First-principles data

When an O atom (neighbours Zn at 2.00 Å (which has 4 O), Zn at 2.02 Å (4 O), In at 2.18 Å (5 O), In at 2.25 Å (6 O); 2.7 Å from the defect) at an O vacancy (charge 0; the missing O was bonded to 2 Ga and 1 Zn; nearest metals Ga at 1.4 Å, Ga at 1.7 Å, Zn at 2.0 Å, Zn at 3.0 Å and In at 3.2 Å) in In-Ga-Zn oxide (amorphous, 2:1:2 metal atomic ratio) is calculated with r²SCAN ΔSCF (remark: not checked against measurements; a learned potential made the glass), the ΔBE(O 1s) relative to the O mean in the defect-free film is 0.11 eV.
We ran r²SCAN+rVV10 on a C atom (in C3H7Cl2Si; bonded to 2 H, C and Si) of the adsorbed product of the step Si-H* + Si(nPr)Cl3 → Si-Si(nPr)Cl2* + HCl on Si(100)-(2×1):H with H–Si–Si–H dimers (coverage 0.85 per nm²) (remark: the product may have lower forms) and found that its length of the C–H bond is 1.10 Å, its bond distance R(C–C) is 1.53 Å, its length of the C–Si bond is 1.86 Å and its height above the topmost non-hydrogen atom of the adsorbate-free surface is 3.0 Å.
When the gas-phase reaction BMeCl2 → BMeCl + Cl is calculated with a collision-limit estimate on PBE0-D3(BJ) (remark: not checked against measurements), the common logarithm of an upper bound on the high-pressure-limit rate constant in s⁻¹ at 200 °C is -37.7, the common logarithm of an upper bound on the high-pressure-limit rate constant in s⁻¹ at 300 °C is -28.0 and the common logarithm of an upper bound on the high-pressure-limit rate constant in s⁻¹ at 400 °C is -21.3.
We ran DFT-r2SCAN on an O atom (bonded to 1 In and 2 Ga; 3.51 Å from the defect) at interstitial H (charge -1; as a hydroxyl; nearest metals Ga at 2.4 Å, Zn at 2.5 Å, In at 2.5 Å, Zn at 3.0 Å and In at 3.0 Å) in amorphous InGaZnO4 of low density (4.75 g/cm³) (remark: such values missed their lab check; a learned potential made the glass; it may ionize in a larger cell; metals trap two of the electrons, and in HSE06 such forms are almost never as stable as charge +1) and found that its ¹⁷O quadrupole coupling constant (C_Q) is 4.58 MHz and its quadrupolar asymmetry is 0.78.
When the reaction Si-N + H2O → Si-OH + H-N of one molecule with one Si-N bond in amorphous SiBCN network in which 8% of the atoms are hydrogen (simulation cell Si<sub>28</sub>B<sub>24</sub>N<sub>54</sub>C<sub>8</sub>H<sub>10</sub>) (at one 1.86 Å bond picked for a low transition state, with the attacked Si bonded to 3 N and 1 C, and the leaving N to 3 Si at angles of 107° and 119° to the bond) is calculated with PBE0-D3(BJ) on r²SCAN+rVV10 geometries (remark: the same calculation in r2SCAN+rVV10 missed its lab check on reaction energies; the glass is a bond-switching model; this glass's gap and easiest reactions may be those of defects), the energy of reaction from the separated gas molecule and glass, negative when energetically favored is -1.87 eV.
We ran r²SCAN on HSE06 geometries on Sc on Si's site in α-quartz SiO2 (P3221) (charge +1, spin 1, about C1 symmetry, nucleus: Sc with 5 O at 1.85 to 2.32 Å, part of the defect, 3.27 Å from the atom with the most spin) (remark: not checked against measurements; a lower, rearranged state exists) and found that its eQV_zz/h at the ⁴⁵Sc nucleus is 36.3 MHz.
When a Cl atom (bonded to Nb; one of 5 alike) of intact adsorbed NbCl5 on amorphous Al2O3 with 7.2 OH per nm² (coverage 0.90 per nm²) is calculated with r²SCAN ΔSCF on r²SCAN+rVV10 geometries (remark: its lab check passed, but had no case like this; one small patch, and a learned potential made the glass; the surface is metastable, as it has a lower form), the Cl 2p3/2 core ionization energy (relative to the vacuum level of the surface with no adsorbate, calibrated using one experimental peak) is 204.05 eV.
We ran DFT-PBEsol on Ca-doped, O-deficient anatase TiO<sub>2</sub> (1 Ca_Ti + 1 V_O in 8 f.u.) (lowest arrangement found, stress-free) (remark: the same calculation in r2SCAN+rVV10 missed its lab check; the anatase cell is probably only metastable; these methods wrongly put other TiO2 phases below rutile) and found that its total energy referenced to the rutile polymorph is -74.5 meV per formula unit.
We ran r²SCAN-D4//ωB97X-D3(BJ) on the CF<sub>2</sub>CF<sub>2</sub>CN⁺ + F + 2e⁻ channel in electron ionization of gaseous C<sub>2</sub>F<sub>5</sub>CN (parent molecule: pentafluoropropionitrile) and found that its thermodynamic threshold energy at 0 K is 14.63 eV.
When the reaction SiH4(g) + H* → SiH3* + H2(g) (exchange with a surface group; the molecule's Si atom gives one of its own H atoms to the leaving group, and takes the surface's) at a surface C atom on hydrogen-terminated 4H-SiC(000-1) surface (0.98 nm² cell) is calculated with r²SCAN+rVV10 (remark: not checked against measurements; a higher saddle may lie on the way; an unconfirmed saddle), the transition-state energy above the adsorbed reactants is 2.88 eV, the barrier height measured from the separated reactants is 2.71 eV, the reverse activation energy relative to the adsorbed products is 2.95 eV and the overall E<sub>a</sub> (max. rise from any state to a later state, incl. desorption) is 2.88 eV.
We ran r²SCAN+rVV10 on single Rh atom on freestanding 1H-MoSe<sub>2</sub> monolayer with an Se divacancy formed by removing the top and bottom Se atoms of one column (where it lands) and found that its net atomic charge of Rh from Bader analysis is -0.18 e, its Hirshfeld-partitioned spin magnetization on Rh is 0.80 μB, its N↑ − N↓ is 1 μB and its distance of closest approach between Rh and Mo atoms is 2.56 Å.
When Si_As at the (111) intrinsic stacking fault in AlAs (F-43m) (charge -1) is calculated with PBEsol on r²SCAN geometries (remark: not checked against measurements), the dopant segregation energy at the site closest to the fault plane, taken from the side of the polar fault with the lower dopant energy, negative values meaning segregation is favored is 0.023 eV and the minimum segregation energy over sites near the planar fault, for the side of the polar fault on which the defect has the lower energy, negative if bound to the fault is -0.003 eV.
When Li<sub>2</sub>MgTl (Fm-3m) (r2SCAN structure) is calculated with HSE06 + Boltzmann transport with a constant mean free path (remark: the same calculation in r2SCAN missed its lab check), the apparent Hall density at T = 295 K based on the magnitude of the average R<sub>H</sub> is 7.58 ×10²² cm⁻³ and the Hall mobility at 295 K normalized to a 1 nm mean free path is 0.720 cm²/(V s).
When gaseous [Zr(SH)4]2 is calculated with PBE0-D3(BJ), the shortest Zr–S bond distance between the central atom and a ligand is 2.423 Å, the longest center-to-ligand Zr-S distance is 2.869 Å, the IAO net atomic charge on the central zirconium atom is 1.01 e, the Q<sub>Bader</sub> of the central Zr is 2.17 e and the spacing between the two central atoms is 3.524 Å.
When a freestanding (001)-oriented monoclinic Hf<sub>0.5</sub>Zr<sub>0.5</sub>O<sub>2</sub> (P21/c) thin film with a thickness of 6 cation layers (Hf and Zr in alternate planes, with 2 NH3 taken up on each face per 27 Å² cell) is calculated with one-shot HSE06 on r²SCAN+rVV10 orbitals and geometries (remark: not checked against measurements; sensitive to the arrangement of H; the k-mesh can miss a band edge), the surface ionization potential on the side where the vacuum level lies higher is 5.10 eV and the ionization energy of the surface with the lower vacuum level is 4.92 eV.
We ran ωB97M-V//ωB97X-D3(BJ) on the gas-phase ion-pair formation e⁻ + InMe(iPr) → In(iPr)⁺ + CH3⁻ + e⁻ (remark: not checked against measurements) and found that its thermodynamic threshold energy at 0 K is 7.76 eV.
We ran r²SCAN+rVV10//rev-vdW-DF2 on SiBrI<sub>3</sub> on Si-terminated TaSi<sub>2</sub>(10-12) (remark: the same calculation in rev-vdW-DF2 missed its lab check on binding energies; some starts fell apart, so it may be short-lived) and found that its adsorption free energy in the harmonic approximation at 200 °C and 10 Pa is 0.64 eV, its adsorption free energy in the harmonic approximation at 300 °C and 10 Pa is 0.91 eV and its adsorption free energy in the harmonic approximation at 400 °C and 10 Pa is 1.18 eV.
When BF<sub>3</sub> on unpassivated, bare Mo(110) (coverage 0.89 per nm², intact) is calculated with vdW-DF2 (remark: the same calculation in r2SCAN+rVV10 missed its lab check), the E<sub>ads</sub> (negative for stable adsorption) is -0.27 eV.
We ran r²SCAN+rVV10 on a freestanding (111)-oriented monoclinic ZrO<sub>2</sub> (P21/c) thin film with a thickness of 6 cation layers (bare) (remark: this method missed its lab check) and found that its cation interlayer relaxation Δd_1,2 vs. bulk (counted from the surface inward, top and bottom averaged) is -0.2 %, its cation interlayer relaxation Δd_2,3 vs. bulk (counted from the surface inward, top and bottom averaged) is 0.2 % and its cation interlayer relaxation Δd_3,4 vs. bulk (counted from the surface inward, top and bottom averaged) is 0.2 %.
We ran r²SCAN-D4//ωB97X-D3(BJ) on gaseous H2NCH2CH2NH2 (name: ethylenediamine) and found that its adiabatic ionization energy (AIE) is 7.65 eV.
When the reaction Ca* + TiCl4(g) → [1 Ti in Ca's place, with 2 Cl adsorbed]* + CaCl2(g) at a top Ca atom (originally bonded to 5 O) on bare (100) facet of CaO (1.37 nm² cell) is calculated with RPBE//r²SCAN+rVV10 (remark: not checked against measurements), the reaction energy of the conversion is -1.98 eV.
When In single atom + V_Se(top) in free-standing 1H-WSe<sub>2</sub> monolayer (where it lands from above) is calculated with r²SCAN+rVV10 (remark: this method missed its lab check), the z − z<sub>mid</sub>, with z<sub>mid</sub> the mid-plane of the sheet is 2.83 Å.
When single Cr atom on freestanding 1H-WSe<sub>2</sub> monolayer with an Se divacancy formed by removing the top and bottom Se atoms of one column (where it lands, in a periodic sheet of 79 atoms) is calculated with r²SCAN+rVV10, the highest occupied molecular orbital (HOMO) energy with respect to the vacuum on the atom's side of the sheet is -4.60 eV and the lowest unoccupied eigenvalue aligned to the electrostatic vacuum potential on the atom's side is -3.89 eV.
When the reaction O-H* + Hf(NMe2)4 → O-Hf(NMe2)3* + HNMe2 (Hf(NMe2)4 = tetrakis(dimethylamido)hafnium) at a full inhibitor layer of acetic acid (bound by AcOH + OH* → C2H3O2* + H2O; 4.1 per nm²), less one molecule per cell, on amorphous MoO<sub>3</sub> slab with a surface OH density of 4.1 per nm², modeling the native oxide on molybdenum (1.46 nm² cell, gas at 10 Pa) is calculated with transition-state theory on r²SCAN+rVV10 (remark: not checked against measurements; a structure isn't fully relaxed; one patch of a glass that a learned potential made; the reference layer relaxed to a lower form; with estimated vibrations), the Arrhenius activation energy for desorption of the gaseous product at 250 °C is 0.83 eV, the log10 of the attempt frequency for desorption of the volatile product in s⁻¹ at 250 °C is 18.8 and the decadic logarithm of the rate constant for release of the gaseous product from the surface in s⁻¹ at 250 °C is 10.8.